DFT results

- orthorhombic zirconium titanium vanadium carbide ZrTi2VC4 (No. 65): r2SCAN meta-GGA volume 11 Å³/atom